Simulation summary

| Compound | Space group | System | Method | Remark | Result |
|---|---|---|---|---|---|
| MgPb3S4(11-20) surface | R-3m | thickness t = 6.1 Å | HISS | - | computed E_g 1.03 eV |
| NbMo7 | R-3m | neutral Mo-on-Nb antisite defect, 32-atom host supercell | r2SCAN | - | near-Fermi-level density of states (DOS, window half-width ≈ 0.4 eV) 0.536 states/eV per atom |
| Y2CuGa | Fm-3m | - | r2SCAN | - | V/N 22.0 A^3/atom |
| BaPb2Nb2O8 | R3m | - | PBEsol | - | heat of formation -2.32 eV/atom |
| CaLa2Ni4Ga2(010) surface | C2/m | thickness t = 8.3 Å | PBEsol | - | WF 3.30 eV |
| ordered Cd0.5Zn0.5In2O4 | R3m | neutral Zn monovacancy, relative to the pure elements, supercell of 56 atoms | PET-OMat-S (machine-learned potential) | - | E_form 4.92 eV |
| ScZrRuAg(110) surface | P4mm | thickness t = 4.5 Å | PET-OMat-S (machine-learned potential) | - | γ_surf 1.24 J/m² |
| SrAg2Te2 | P-3m1 | (11-20) surface, 13.9 Å film | HISS | doubtful: it includes the strain energy of another functional's geometry | γ_surf 0.39 J/m² |
| Sc2AuGa3 | P3m1 | neutral Au monovacancy, relative to the pure elements, supercell of 36 atoms | PBEsol | - | E_form 2.58 eV |
| LaCu4AsP2 | P4/nmm | - | HISS | - | near-Fermi-level density of states (DOS, window half-width ≈ 0.4 eV) 0.117 states/eV per atom |
| BaMgPb | P4/nmm | - | HSE12 | - | near-Fermi-level density of states (DOS, window half-width ≈ 0.4 eV) 0.091 states/eV per atom |
| Ag3In4Sn | P3m1 | neutral N interstitial, 32-atom host supercell | r2SCAN | - | greatest distance moved by any host atom 0.330 Å |
| Nb3CN2 | Immm | neutral Nb monovacancy (site 1 of 2), 30-atom host supercell | WC | - | near-Fermi-level density of states (DOS, window half-width ≈ 0.4 eV) 0.373 states/eV per atom |
| ordered Hg0.2Zn0.5Cd0.3S0.2Te0.8 | P1 | - | optB88-vdW | doubtful: it includes the strain energy of another functional's geometry | ΔE_mix vs. I-4 HgZn4STe4 and I-4 HgCd4STe4 1.165 meV per atom |
| ZnInGeAs3 | Cm | - | r2SCAN+D3(BJ)-ATM | - | heat of formation -0.24 eV/atom |
| MnCoGe | P6_3/mmc | substitutional Pb impurity at the Ge site, substitution level 1/12 | PBEsol | - | near-Fermi-level density of states (DOS, window half-width ≈ 0.4 eV) 0.794 states/eV per atom; spin polarization ratio near the Fermi energy -11.76 %; total spin moment per cell 35.64 μB; largest single-site spin moment (m_max) 2.643 μB |